Relaxed structures from a DFT study of these cases:
- a 2-atom Sb cluster on bare TiC(100)
- a single Sb adatom on bare TiC(100)
- a 3-atom Sb cluster on bare TiC(100)
- a 4-atom Sb cluster on bare TiC(100)
- a 5-atom Sb cluster on bare TiC(100)
- a 6-atom Sb cluster on bare TiC(100)

They can include metastable forms and reference structures, such as a clean host or a free molecule. Learned potentials proposed many of the starting structures, and made any amorphous part.

A slab (C52SbTi52), relaxed in r2SCAN+rVV10 with the first 52 atoms held:
105
Lattice="11.0156 0 0 0 11.0156 0 0 0 25" pbc="T T F"
C 0 0 2
Ti 2.118 0.424 2
C 4.237 0.847 2
Ti 6.355 1.271 2
C 8.474 1.695 2
Ti 10.592 2.118 2
C 1.695 2.542 2
Ti 3.813 2.966 2
C 5.932 3.389 2
Ti 8.05 3.813 2
C 10.168 4.237 2
Ti 1.271 4.66 2
C 3.389 5.084 2
Ti 5.508 5.508 2
C 7.626 5.932 2
Ti 9.745 6.355 2
C 0.847 6.779 2
Ti 2.966 7.202 2
C 5.084 7.626 2
Ti 7.202 8.05 2
C 9.321 8.474 2
Ti 0.424 8.897 2
C 2.542 9.321 2
Ti 4.66 9.745 2
C 6.779 10.168 2
Ti 8.897 10.592 2
Ti 0 0 4.16
C 2.118 0.424 4.16
Ti 4.237 0.847 4.16
C 6.355 1.271 4.16
Ti 8.474 1.695 4.16
C 10.592 2.118 4.16
Ti 1.695 2.542 4.16
C 3.813 2.966 4.16
Ti 5.932 3.389 4.16
C 8.05 3.813 4.16
Ti 10.168 4.237 4.16
C 1.271 4.66 4.16
Ti 3.389 5.084 4.16
C 5.508 5.508 4.16
Ti 7.626 5.932 4.16
C 9.745 6.355 4.16
Ti 0.847 6.779 4.16
C 2.966 7.202 4.16
Ti 5.084 7.626 4.16
C 7.202 8.05 4.16
Ti 9.321 8.474 4.16
C 0.424 8.897 4.16
Ti 2.542 9.321 4.16
C 4.66 9.745 4.16
Ti 6.779 10.168 4.16
C 8.897 10.592 4.16
C 11.013 0.003 6.31
Ti 2.107 0.41 6.305
C 4.224 0.841 6.339
Ti 6.351 1.274 6.292
C 8.461 1.702 6.311
Ti 10.584 2.134 6.289
C 1.692 2.533 6.341
Ti 3.806 2.957 6.307
C 5.928 3.388 6.318
Ti 8.045 3.819 6.293
C 10.169 4.243 6.319
Ti 1.271 4.66 6.297
C 3.389 5.078 6.319
Ti 5.513 5.502 6.293
C 7.63 5.933 6.318
Ti 9.752 6.364 6.307
C 0.85 6.788 6.341
Ti 2.973 7.187 6.289
C 5.097 7.619 6.311
Ti 7.207 8.046 6.292
C 9.333 8.48 6.339
Ti 0.435 8.911 6.305
C 2.545 9.318 6.31
Ti 4.674 9.742 6.287
C 6.779 10.168 6.313
Ti 8.884 10.594 6.288
Ti 10.908 0.074 8.374
Ti 4.254 0.838 8.416
Ti 8.443 1.717 8.385
Ti 1.677 2.559 8.421
Ti 5.925 3.391 8.398
Ti 10.159 4.247 8.397
Ti 3.399 5.074 8.397
Ti 7.633 5.929 8.398
Ti 0.865 6.762 8.421
Ti 5.114 7.604 8.385
Ti 9.303 8.482 8.416
Ti 2.649 9.247 8.374
Ti 6.779 10.168 8.394
C 6.34 1.27 8.504
C 10.557 2.144 8.479
C 3.812 2.962 8.504
C 8.043 3.821 8.498
C 1.271 4.66 8.515
C 5.515 5.5 8.498
C 9.746 6.359 8.504
C 3 7.176 8.479
C 7.218 8.05 8.504
C 4.693 9.721 8.476
C 8.865 10.615 8.476
C 2.102 0.403 8.66
C 0.44 8.918 8.658
Sb 1.27 10.166 10.453

A slab (C52SbTi52), relaxed in r2SCAN+rVV10 with the first 52 atoms held:
105
Lattice="11.0156 0 0 0 11.0156 0 0 0 25" pbc="T T F"
C 0 0 2
Ti 2.118 0.424 2
C 4.237 0.847 2
Ti 6.355 1.271 2
C 8.474 1.695 2
Ti 10.592 2.118 2
C 1.695 2.542 2
Ti 3.813 2.966 2
C 5.932 3.389 2
Ti 8.05 3.813 2
C 10.168 4.237 2
Ti 1.271 4.66 2
C 3.389 5.084 2
Ti 5.508 5.508 2
C 7.626 5.932 2
Ti 9.745 6.355 2
C 0.847 6.779 2
Ti 2.966 7.202 2
C 5.084 7.626 2
Ti 7.202 8.05 2
C 9.321 8.474 2
Ti 0.424 8.897 2
C 2.542 9.321 2
Ti 4.66 9.745 2
C 6.779 10.168 2
Ti 8.897 10.592 2
Ti 0 0 4.16
C 2.118 0.424 4.16
Ti 4.237 0.847 4.16
C 6.355 1.271 4.16
Ti 8.474 1.695 4.16
C 10.592 2.118 4.16
Ti 1.695 2.542 4.16
C 3.813 2.966 4.16
Ti 5.932 3.389 4.16
C 8.05 3.813 4.16
Ti 10.168 4.237 4.16
C 1.271 4.66 4.16
Ti 3.389 5.084 4.16
C 5.508 5.508 4.16
Ti 7.626 5.932 4.16
C 9.745 6.355 4.16
Ti 0.847 6.779 4.16
C 2.966 7.202 4.16
Ti 5.084 7.626 4.16
C 7.202 8.05 4.16
Ti 9.321 8.474 4.16
C 0.424 8.897 4.16
Ti 2.542 9.321 4.16
C 4.66 9.745 4.16
Ti 6.779 10.168 4.16
C 8.897 10.592 4.16
C -0.001 0.001 6.315
Ti 2.119 0.424 6.3
C 4.236 0.85 6.317
Ti 6.356 1.274 6.294
C 8.474 1.695 6.314
Ti 10.591 2.116 6.294
C 1.696 2.539 6.317
Ti 3.813 2.966 6.3
C 5.932 3.388 6.314
Ti 8.053 3.812 6.294
C 10.167 4.236 6.315
Ti 1.272 4.662 6.304
C 3.391 5.081 6.328
Ti 5.506 5.509 6.304
C 7.629 5.932 6.317
Ti 9.745 6.355 6.3
C 0.844 6.778 6.328
Ti 2.966 7.202 6.332
C 5.087 7.627 6.328
Ti 7.203 8.05 6.3
C 9.318 8.473 6.317
Ti 0.425 8.896 6.304
C 2.541 9.324 6.328
Ti 4.659 9.743 6.304
C 6.78 10.169 6.315
Ti 8.895 10.593 6.294
Ti 11.006 0.001 8.394
Ti 4.244 0.851 8.398
Ti 8.474 1.695 8.397
Ti 1.687 2.538 8.398
Ti 5.941 3.389 8.393
Ti 10.168 4.227 8.393
Ti 3.396 5.051 8.433
Ti 7.63 5.924 8.398
Ti 0.814 6.772 8.434
C 2.966 7.202 8.414
Ti 5.118 7.633 8.433
Ti 9.317 8.481 8.398
Ti 2.535 9.354 8.434
Ti 6.779 10.178 8.394
C 2.117 0.424 8.496
C 6.36 1.273 8.494
C 10.587 2.116 8.494
C 3.815 2.965 8.496
C 8.052 3.808 8.494
C 1.253 4.63 8.484
C 5.538 5.49 8.484
C 9.744 6.353 8.496
C 7.203 8.052 8.496
C 0.393 8.916 8.484
C 4.679 9.775 8.484
C 8.895 10.597 8.494
Sb 2.965 7.202 10.529

A slab (C52SbTi52), relaxed in RPBE with the first 52 atoms held:
105
Lattice="11.0156 0 0 0 11.0156 0 0 0 25" pbc="T T F"
C 0 0 2
Ti 2.118 0.424 2
C 4.237 0.847 2
Ti 6.355 1.271 2
C 8.474 1.695 2
Ti 10.592 2.118 2
C 1.695 2.542 2
Ti 3.813 2.966 2
C 5.932 3.389 2
Ti 8.05 3.813 2
C 10.168 4.237 2
Ti 1.271 4.66 2
C 3.389 5.084 2
Ti 5.508 5.508 2
C 7.626 5.932 2
Ti 9.745 6.355 2
C 0.847 6.779 2
Ti 2.966 7.202 2
C 5.084 7.626 2
Ti 7.202 8.05 2
C 9.321 8.474 2
Ti 0.424 8.897 2
C 2.542 9.321 2
Ti 4.66 9.745 2
C 6.779 10.168 2
Ti 8.897 10.592 2
Ti 0 0 4.16
C 2.118 0.424 4.16
Ti 4.237 0.847 4.16
C 6.355 1.271 4.16
Ti 8.474 1.695 4.16
C 10.592 2.118 4.16
Ti 1.695 2.542 4.16
C 3.813 2.966 4.16
Ti 5.932 3.389 4.16
C 8.05 3.813 4.16
Ti 10.168 4.237 4.16
C 1.271 4.66 4.16
Ti 3.389 5.084 4.16
C 5.508 5.508 4.16
Ti 7.626 5.932 4.16
C 9.745 6.355 4.16
Ti 0.847 6.779 4.16
C 2.966 7.202 4.16
Ti 5.084 7.626 4.16
C 7.202 8.05 4.16
Ti 9.321 8.474 4.16
C 0.424 8.897 4.16
Ti 2.542 9.321 4.16
C 4.66 9.745 4.16
Ti 6.779 10.168 4.16
C 8.897 10.592 4.16
C 11.014 0.003 6.343
Ti 2.108 0.411 6.328
Ti 6.35 1.274 6.317
C 8.461 1.702 6.338
Ti 10.585 2.132 6.315
Ti 3.807 2.957 6.332
C 5.928 3.388 6.346
Ti 8.045 3.819 6.318
C 10.168 4.243 6.346
Ti 1.271 4.66 6.324
C 3.389 5.078 6.346
Ti 5.512 5.502 6.318
C 7.63 5.933 6.346
Ti 9.751 6.364 6.332
Ti 2.973 7.189 6.315
C 5.096 7.619 6.338
Ti 7.207 8.047 6.317
Ti 0.434 8.91 6.328
C 2.544 9.318 6.343
Ti 4.672 9.742 6.313
C 6.779 10.168 6.341
Ti 8.885 10.595 6.313
C 4.225 0.841 6.367
C 1.692 2.534 6.37
C 0.85 6.787 6.37
C 9.333 8.48 6.367
Ti 10.915 0.07 8.434
Ti 8.445 1.716 8.437
Ti 10.159 4.248 8.45
Ti 3.398 5.073 8.45
Ti 5.113 7.605 8.437
Ti 2.643 9.251 8.434
Ti 6.779 10.168 8.446
Ti 4.254 0.838 8.47
C 10.557 2.144 8.549
Ti 1.677 2.559 8.475
Ti 5.926 3.391 8.451
Ti 7.632 5.93 8.451
Ti 0.865 6.762 8.475
C 3 7.177 8.549
Ti 9.303 8.483 8.47
C 4.692 9.722 8.546
C 8.866 10.615 8.546
C 6.34 1.27 8.579
C 3.813 2.963 8.574
C 8.043 3.821 8.571
C 1.271 4.66 8.591
C 5.515 5.5 8.571
C 9.745 6.358 8.574
C 7.218 8.05 8.579
C 2.104 0.406 8.748
C 0.438 8.915 8.749
Sb 1.271 10.169 10.564

A slab (C52SbTi52), relaxed in PBEsol with the first 52 atoms held:
105
Lattice="11.0156 0 0 0 11.0156 0 0 0 25" pbc="T T F"
C 0 0 2
Ti 2.118 0.424 2
C 4.237 0.847 2
Ti 6.355 1.271 2
C 8.474 1.695 2
Ti 10.592 2.118 2
C 1.695 2.542 2
Ti 3.813 2.966 2
C 5.932 3.389 2
Ti 8.05 3.813 2
C 10.168 4.237 2
Ti 1.271 4.66 2
C 3.389 5.084 2
Ti 5.508 5.508 2
C 7.626 5.932 2
Ti 9.745 6.355 2
C 0.847 6.779 2
Ti 2.966 7.202 2
C 5.084 7.626 2
Ti 7.202 8.05 2
C 9.321 8.474 2
Ti 0.424 8.897 2
C 2.542 9.321 2
Ti 4.66 9.745 2
C 6.779 10.168 2
Ti 8.897 10.592 2
Ti 0 0 4.16
C 2.118 0.424 4.16
Ti 4.237 0.847 4.16
C 6.355 1.271 4.16
Ti 8.474 1.695 4.16
C 10.592 2.118 4.16
Ti 1.695 2.542 4.16
C 3.813 2.966 4.16
Ti 5.932 3.389 4.16
C 8.05 3.813 4.16
Ti 10.168 4.237 4.16
C 1.271 4.66 4.16
Ti 3.389 5.084 4.16
C 5.508 5.508 4.16
Ti 7.626 5.932 4.16
C 9.745 6.355 4.16
Ti 0.847 6.779 4.16
C 2.966 7.202 4.16
Ti 5.084 7.626 4.16
C 7.202 8.05 4.16
Ti 9.321 8.474 4.16
C 0.424 8.897 4.16
Ti 2.542 9.321 4.16
C 4.66 9.745 4.16
Ti 6.779 10.168 4.16
C 8.897 10.592 4.16
C 11.011 0.004 6.285
Ti 2.108 0.411 6.288
C 4.226 0.841 6.311
Ti 6.351 1.274 6.27
C 8.461 1.702 6.286
Ti 10.584 2.135 6.266
C 1.691 2.534 6.313
Ti 3.807 2.957 6.283
C 5.928 3.388 6.292
Ti 8.045 3.819 6.271
C 10.168 4.244 6.293
Ti 1.271 4.66 6.276
C 3.389 5.077 6.293
Ti 5.513 5.502 6.271
C 7.63 5.933 6.292
Ti 9.751 6.364 6.283
C 0.851 6.787 6.313
Ti 2.974 7.186 6.266
C 5.097 7.619 6.286
Ti 7.207 8.047 6.27
C 9.332 8.48 6.311
Ti 0.434 8.91 6.288
C 2.547 9.316 6.285
Ti 4.675 9.742 6.265
C 6.779 10.168 6.289
Ti 8.883 10.595 6.265
Ti 10.908 0.074 8.329
Ti 8.444 1.717 8.342
Ti 5.114 7.604 8.342
Ti 2.65 9.246 8.329
Ti 4.253 0.837 8.371
C 10.556 2.146 8.442
Ti 1.677 2.558 8.374
Ti 5.926 3.39 8.354
Ti 10.159 4.249 8.353
Ti 3.398 5.072 8.353
Ti 7.632 5.931 8.354
Ti 0.866 6.763 8.374
C 3.001 7.175 8.442
Ti 9.304 8.484 8.371
C 4.694 9.721 8.44
Ti 6.779 10.168 8.351
C 8.864 10.615 8.44
C 6.34 1.27 8.465
C 3.812 2.962 8.466
C 8.043 3.822 8.46
C 1.271 4.66 8.475
C 5.515 5.499 8.46
C 9.746 6.359 8.466
C 7.218 8.05 8.465
C 2.101 0.402 8.615
C 0.441 8.919 8.615
Sb 1.272 10.169 10.395

A slab (C52Sb2Ti52), relaxed in r2SCAN+rVV10 with the first 52 atoms held:
106
Lattice="11.0156 0 0 0 11.0156 0 0 0 25" pbc="T T F"
C 0 0 2
Ti 2.118 0.424 2
C 4.237 0.847 2
Ti 6.355 1.271 2
C 8.474 1.695 2
Ti 10.592 2.118 2
C 1.695 2.542 2
Ti 3.813 2.966 2
C 5.932 3.389 2
Ti 8.05 3.813 2
C 10.168 4.237 2
Ti 1.271 4.66 2
C 3.389 5.084 2
Ti 5.508 5.508 2
C 7.626 5.932 2
Ti 9.745 6.355 2
C 0.847 6.779 2
Ti 2.966 7.202 2
C 5.084 7.626 2
Ti 7.202 8.05 2
C 9.321 8.474 2
Ti 0.424 8.897 2
C 2.542 9.321 2
Ti 4.66 9.745 2
C 6.779 10.168 2
Ti 8.897 10.592 2
Ti 0 0 4.16
C 2.118 0.424 4.16
Ti 4.237 0.847 4.16
C 6.355 1.271 4.16
Ti 8.474 1.695 4.16
C 10.592 2.118 4.16
Ti 1.695 2.542 4.16
C 3.813 2.966 4.16
Ti 5.932 3.389 4.16
C 8.05 3.813 4.16
Ti 10.168 4.237 4.16
C 1.271 4.66 4.16
Ti 3.389 5.084 4.16
C 5.508 5.508 4.16
Ti 7.626 5.932 4.16
C 9.745 6.355 4.16
Ti 0.847 6.779 4.16
C 2.966 7.202 4.16
Ti 5.084 7.626 4.16
C 7.202 8.05 4.16
Ti 9.321 8.474 4.16
C 0.424 8.897 4.16
Ti 2.542 9.321 4.16
C 4.66 9.745 4.16
Ti 6.779 10.168 4.16
C 8.897 10.592 4.16
C 11.014 0 6.331
Ti 2.123 0.419 6.297
C 4.234 0.845 6.316
Ti 6.353 1.268 6.297
C 8.473 1.694 6.334
Ti 10.588 2.12 6.318
C 1.696 2.545 6.333
Ti 3.813 2.966 6.29
C 5.93 3.387 6.333
Ti 8.054 3.811 6.318
C 10.169 4.237 6.334
Ti 1.274 4.664 6.297
C 3.392 5.087 6.316
Ti 5.503 5.512 6.297
C 7.628 5.931 6.331
Ti 9.746 6.359 6.296
C 0.849 6.784 6.314
Ti 2.967 7.205 6.292
C 5.085 7.625 6.315
Ti 7.2 8.053 6.291
C 9.321 8.474 6.316
Ti 0.426 8.894 6.291
C 2.542 9.322 6.315
Ti 4.659 9.742 6.292
C 6.777 10.163 6.314
Ti 8.896 10.588 6.296
Ti 4.236 0.834 8.393
Ti 8.436 1.638 8.428
Ti 1.737 2.552 8.404
Ti 5.89 3.379 8.404
Ti 10.206 4.293 8.428
Ti 3.391 5.098 8.393
Ti 7.618 5.975 8.402
Ti 0.859 6.792 8.393
Ti 5.078 7.628 8.395
Ti 9.321 8.473 8.392
Ti 2.549 9.319 8.395
Ti 6.767 10.155 8.393
Ti 0.008 10.972 8.402
C 2.127 0.416 8.499
C 6.335 1.239 8.492
C 10.598 2.115 8.477
C 3.813 2.966 8.492
C 8.044 3.817 8.477
C 1.292 4.693 8.492
C 5.499 5.515 8.499
C 9.765 6.383 8.493
C 2.97 7.21 8.497
C 7.199 8.044 8.493
C 0.427 8.903 8.493
C 4.656 9.737 8.497
C 8.877 10.564 8.493
Sb 10.516 2.167 10.616
Sb 8.125 3.764 10.616

A slab (C52Sb2Ti52), relaxed in RPBE with the first 52 atoms held:
106
Lattice="11.0156 0 0 0 11.0156 0 0 0 25" pbc="T T F"
C 0 0 2
Ti 2.118 0.424 2
C 4.237 0.847 2
Ti 6.355 1.271 2
C 8.474 1.695 2
Ti 10.592 2.118 2
C 1.695 2.542 2
Ti 3.813 2.966 2
C 5.932 3.389 2
Ti 8.05 3.813 2
C 10.168 4.237 2
Ti 1.271 4.66 2
C 3.389 5.084 2
Ti 5.508 5.508 2
C 7.626 5.932 2
Ti 9.745 6.355 2
C 0.847 6.779 2
Ti 2.966 7.202 2
C 5.084 7.626 2
Ti 7.202 8.05 2
C 9.321 8.474 2
Ti 0.424 8.897 2
C 2.542 9.321 2
Ti 4.66 9.745 2
C 6.779 10.168 2
Ti 8.897 10.592 2
Ti 0 0 4.16
C 2.118 0.424 4.16
Ti 4.237 0.847 4.16
C 6.355 1.271 4.16
Ti 8.474 1.695 4.16
C 10.592 2.118 4.16
Ti 1.695 2.542 4.16
C 3.813 2.966 4.16
Ti 5.932 3.389 4.16
C 8.05 3.813 4.16
Ti 10.168 4.237 4.16
C 1.271 4.66 4.16
Ti 3.389 5.084 4.16
C 5.508 5.508 4.16
Ti 7.626 5.932 4.16
C 9.745 6.355 4.16
Ti 0.847 6.779 4.16
C 2.966 7.202 4.16
Ti 5.084 7.626 4.16
C 7.202 8.05 4.16
Ti 9.321 8.474 4.16
C 0.424 8.897 4.16
Ti 2.542 9.321 4.16
C 4.66 9.745 4.16
Ti 6.779 10.168 4.16
C 8.897 10.592 4.16
Ti 2.122 0.419 6.322
C 4.234 0.845 6.343
Ti 6.353 1.268 6.323
Ti 10.588 2.12 6.345
Ti 3.813 2.966 6.316
Ti 8.054 3.812 6.345
Ti 1.273 4.663 6.323
C 3.392 5.087 6.343
Ti 5.504 5.512 6.322
Ti 9.746 6.359 6.322
C 0.849 6.783 6.342
Ti 2.967 7.204 6.317
C 5.084 7.625 6.343
Ti 7.2 8.053 6.316
C 9.321 8.474 6.344
Ti 0.426 8.894 6.316
C 2.542 9.322 6.343
Ti 4.659 9.743 6.317
C 6.777 10.164 6.342
Ti 8.895 10.588 6.322
C 11.014 0.001 6.36
C 8.473 1.695 6.366
C 1.696 2.545 6.362
C 5.931 3.387 6.362
C 10.168 4.237 6.366
C 7.628 5.931 6.36
Ti 4.234 0.834 8.445
Ti 3.392 5.097 8.445
Ti 0.859 6.791 8.445
Ti 5.079 7.628 8.447
Ti 9.321 8.474 8.444
Ti 2.548 9.319 8.447
Ti 6.767 10.156 8.445
Ti 8.438 1.641 8.488
Ti 1.735 2.552 8.457
Ti 5.891 3.38 8.456
Ti 10.204 4.291 8.488
Ti 7.619 5.974 8.454
Ti 0.007 10.973 8.454
C 2.129 0.415 8.57
C 6.333 1.238 8.565
C 10.599 2.114 8.552
C 3.813 2.966 8.563
C 8.043 3.817 8.552
C 1.293 4.693 8.565
C 5.497 5.517 8.57
C 9.765 6.384 8.566
C 2.97 7.21 8.569
C 7.198 8.045 8.564
C 0.428 8.902 8.565
C 4.656 9.737 8.569
C 8.877 10.563 8.566
Sb 10.526 2.162 10.725
Sb 8.116 3.77 10.725

A slab (C52Sb2Ti52), relaxed in PBEsol with the first 52 atoms held:
106
Lattice="11.0156 0 0 0 11.0156 0 0 0 25" pbc="T T F"
C 0 0 2
Ti 2.118 0.424 2
C 4.237 0.847 2
Ti 6.355 1.271 2
C 8.474 1.695 2
Ti 10.592 2.118 2
C 1.695 2.542 2
Ti 3.813 2.966 2
C 5.932 3.389 2
Ti 8.05 3.813 2
C 10.168 4.237 2
Ti 1.271 4.66 2
C 3.389 5.084 2
Ti 5.508 5.508 2
C 7.626 5.932 2
Ti 9.745 6.355 2
C 0.847 6.779 2
Ti 2.966 7.202 2
C 5.084 7.626 2
Ti 7.202 8.05 2
C 9.321 8.474 2
Ti 0.424 8.897 2
C 2.542 9.321 2
Ti 4.66 9.745 2
C 6.779 10.168 2
Ti 8.897 10.592 2
Ti 0 0 4.16
C 2.118 0.424 4.16
Ti 4.237 0.847 4.16
C 6.355 1.271 4.16
Ti 8.474 1.695 4.16
C 10.592 2.118 4.16
Ti 1.695 2.542 4.16
C 3.813 2.966 4.16
Ti 5.932 3.389 4.16
C 8.05 3.813 4.16
Ti 10.168 4.237 4.16
C 1.271 4.66 4.16
Ti 3.389 5.084 4.16
C 5.508 5.508 4.16
Ti 7.626 5.932 4.16
C 9.745 6.355 4.16
Ti 0.847 6.779 4.16
C 2.966 7.202 4.16
Ti 5.084 7.626 4.16
C 7.202 8.05 4.16
Ti 9.321 8.474 4.16
C 0.424 8.897 4.16
Ti 2.542 9.321 4.16
C 4.66 9.745 4.16
Ti 6.779 10.168 4.16
C 8.897 10.592 4.16
C 11.014 0 6.306
Ti 2.123 0.419 6.274
C 4.234 0.845 6.292
Ti 6.351 1.267 6.274
C 8.473 1.693 6.308
Ti 10.588 2.12 6.292
C 1.696 2.545 6.307
Ti 3.813 2.966 6.269
C 5.93 3.386 6.307
Ti 8.053 3.812 6.292
C 10.169 4.238 6.308
Ti 1.275 4.664 6.274
C 3.392 5.087 6.292
Ti 5.503 5.512 6.274
C 7.628 5.932 6.306
Ti 9.747 6.36 6.273
C 0.849 6.783 6.29
Ti 2.967 7.204 6.271
C 5.085 7.625 6.29
Ti 7.2 8.054 6.27
C 9.321 8.474 6.292
Ti 0.426 8.893 6.27
C 2.542 9.322 6.29
Ti 4.659 9.743 6.271
C 6.777 10.164 6.29
Ti 8.895 10.587 6.273
Ti 4.234 0.835 8.35
Ti 8.439 1.642 8.382
C 10.598 2.115 8.425
Ti 1.733 2.552 8.36
Ti 5.893 3.38 8.36
C 8.044 3.817 8.425
Ti 10.203 4.289 8.382
Ti 3.392 5.096 8.35
Ti 7.62 5.972 8.358
Ti 0.859 6.79 8.351
Ti 5.079 7.628 8.352
Ti 9.321 8.474 8.35
Ti 2.547 9.319 8.352
Ti 6.768 10.157 8.351
Ti 0.006 10.975 8.358
C 2.128 0.416 8.464
C 6.334 1.239 8.458
C 3.813 2.966 8.454
C 1.292 4.693 8.458
C 5.498 5.516 8.464
C 9.764 6.383 8.459
C 2.97 7.21 8.461
C 7.198 8.045 8.456
C 0.428 8.902 8.456
C 4.656 9.737 8.461
C 8.878 10.564 8.459
Sb 10.516 2.168 10.556
Sb 8.126 3.763 10.556

A slab (C52Sb3Ti52), relaxed in r2SCAN+rVV10 with the first 52 atoms held:
107
Lattice="11.0156 0 0 0 11.0156 0 0 0 25" pbc="T T F"
C 0 0 2
Ti 2.118 0.424 2
C 4.237 0.847 2
Ti 6.355 1.271 2
C 8.474 1.695 2
Ti 10.592 2.118 2
C 1.695 2.542 2
Ti 3.813 2.966 2
C 5.932 3.389 2
Ti 8.05 3.813 2
C 10.168 4.237 2
Ti 1.271 4.66 2
C 3.389 5.084 2
Ti 5.508 5.508 2
C 7.626 5.932 2
Ti 9.745 6.355 2
C 0.847 6.779 2
Ti 2.966 7.202 2
C 5.084 7.626 2
Ti 7.202 8.05 2
C 9.321 8.474 2
Ti 0.424 8.897 2
C 2.542 9.321 2
Ti 4.66 9.745 2
C 6.779 10.168 2
Ti 8.897 10.592 2
Ti 0 0 4.16
C 2.118 0.424 4.16
Ti 4.237 0.847 4.16
C 6.355 1.271 4.16
Ti 8.474 1.695 4.16
C 10.592 2.118 4.16
Ti 1.695 2.542 4.16
C 3.813 2.966 4.16
Ti 5.932 3.389 4.16
C 8.05 3.813 4.16
Ti 10.168 4.237 4.16
C 1.271 4.66 4.16
Ti 3.389 5.084 4.16
C 5.508 5.508 4.16
Ti 7.626 5.932 4.16
C 9.745 6.355 4.16
Ti 0.847 6.779 4.16
C 2.966 7.202 4.16
Ti 5.084 7.626 4.16
C 7.202 8.05 4.16
Ti 9.321 8.474 4.16
C 0.424 8.897 4.16
Ti 2.542 9.321 4.16
C 4.66 9.745 4.16
Ti 6.779 10.168 4.16
C 8.897 10.592 4.16
C 0.002 -0.001 6.341
Ti 2.127 0.424 6.295
C 4.242 0.849 6.315
Ti 6.349 1.274 6.294
C 8.474 1.692 6.337
Ti 10.594 2.118 6.323
C 1.696 2.544 6.327
Ti 3.819 2.97 6.29
C 5.925 3.391 6.311
Ti 8.043 3.82 6.287
C 10.165 4.237 6.323
Ti 1.276 4.655 6.295
C 3.387 5.084 6.315
Ti 5.504 5.508 6.288
C 7.619 5.931 6.309
Ti 9.741 6.353 6.288
C 0.848 6.777 6.325
Ti 2.968 7.2 6.295
C 5.083 7.626 6.316
Ti 7.195 8.046 6.294
C 9.32 8.475 6.339
Ti 0.427 8.897 6.324
C 2.547 9.321 6.329
Ti 4.66 9.741 6.288
C 6.784 10.169 6.335
Ti 8.899 10.594 6.308
Ti 0.071 0.013 8.446
Ti 4.245 0.854 8.389
Ti 8.42 1.746 8.411
Ti 1.745 2.547 8.413
Ti 5.92 3.402 8.391
Ti 10.145 4.274 8.398
Ti 3.394 5.089 8.394
Ti 7.607 5.924 8.385
Ti 0.854 6.733 8.4
Ti 5.081 7.615 8.395
Ti 9.291 8.409 8.414
Ti 2.59 9.329 8.414
Ti 6.739 10.16 8.4
C 2.163 0.435 8.475
C 6.344 1.286 8.499
C 10.596 2.131 8.458
C 3.813 2.972 8.495
C 8.014 3.827 8.479
C 1.276 4.678 8.495
C 5.5 5.508 8.495
C 9.721 6.326 8.476
C 2.983 7.194 8.503
C 7.193 8.033 8.502
C 0.433 8.886 8.459
C 4.669 9.746 8.495
C 8.892 10.589 8.537
Sb 10.582 2.17 10.603
Sb 0.441 8.842 10.605
Sb 9.054 10.618 10.684

A slab (C52Sb3Ti52), relaxed in r2SCAN+rVV10 with the first 52 atoms held:
107
Lattice="11.0156 0 0 0 11.0156 0 0 0 25" pbc="T T F"
C 0 0 2
Ti 2.118 0.424 2
C 4.237 0.847 2
Ti 6.355 1.271 2
C 8.474 1.695 2
Ti 10.592 2.118 2
C 1.695 2.542 2
Ti 3.813 2.966 2
C 5.932 3.389 2
Ti 8.05 3.813 2
C 10.168 4.237 2
Ti 1.271 4.66 2
C 3.389 5.084 2
Ti 5.508 5.508 2
C 7.626 5.932 2
Ti 9.745 6.355 2
C 0.847 6.779 2
Ti 2.966 7.202 2
C 5.084 7.626 2
Ti 7.202 8.05 2
C 9.321 8.474 2
Ti 0.424 8.897 2
C 2.542 9.321 2
Ti 4.66 9.745 2
C 6.779 10.168 2
Ti 8.897 10.592 2
Ti 0 0 4.16
C 2.118 0.424 4.16
Ti 4.237 0.847 4.16
C 6.355 1.271 4.16
Ti 8.474 1.695 4.16
C 10.592 2.118 4.16
Ti 1.695 2.542 4.16
C 3.813 2.966 4.16
Ti 5.932 3.389 4.16
C 8.05 3.813 4.16
Ti 10.168 4.237 4.16
C 1.271 4.66 4.16
Ti 3.389 5.084 4.16
C 5.508 5.508 4.16
Ti 7.626 5.932 4.16
C 9.745 6.355 4.16
Ti 0.847 6.779 4.16
C 2.966 7.202 4.16
Ti 5.084 7.626 4.16
C 7.202 8.05 4.16
Ti 9.321 8.474 4.16
C 0.424 8.897 4.16
Ti 2.542 9.321 4.16
C 4.66 9.745 4.16
Ti 6.779 10.168 4.16
C 8.897 10.592 4.16
Ti 2.118 0.42 6.292
C 4.237 0.843 6.312
Ti 6.354 1.267 6.296
C 8.473 1.695 6.335
Ti 10.591 2.118 6.324
C 1.697 2.542 6.326
Ti 3.813 2.964 6.295
C 5.931 3.387 6.336
Ti 8.05 3.813 6.321
C 10.169 4.239 6.336
Ti 1.271 4.663 6.295
C 3.387 5.084 6.326
Ti 5.509 5.508 6.324
C 7.627 5.931 6.335
Ti 9.745 6.359 6.296
C 0.847 6.783 6.312
Ti 2.966 7.206 6.292
C 5.084 7.627 6.323
Ti 7.202 8.051 6.292
C 9.322 8.474 6.311
Ti 0.424 8.898 6.289
C 2.542 9.321 6.31
Ti 4.66 9.744 6.289
C 6.778 10.168 6.311
Ti 8.897 10.591 6.292
C 0 11.014 6.323
Ti 4.23 0.828 8.391
Ti 8.446 1.64 8.43
C 10.598 2.113 8.44
Ti 1.731 2.537 8.407
Ti 5.892 3.341 8.43
Ti 10.208 4.285 8.43
Ti 3.353 5.089 8.407
C 5.502 5.513 8.44
Ti 7.654 5.987 8.43
Ti 0.854 6.798 8.391
Ti 5.073 7.666 8.408
Ti 9.324 8.483 8.388
Ti 2.542 9.321 8.388
Ti 6.776 10.158 8.388
Ti 0.012 10.975 8.408
C 2.133 0.406 8.489
C 6.336 1.241 8.498
C 3.798 2.938 8.483
C 8.05 3.813 8.494
C 1.286 4.688 8.483
C 9.763 6.385 8.498
C 2.951 7.22 8.489
C 7.216 8.073 8.488
C 0.427 8.904 8.486
C 4.657 9.737 8.486
C 8.884 10.569 8.488
Sb 10.595 2.112 10.569
Sb 8.05 3.813 10.646
Sb 5.504 5.513 10.569
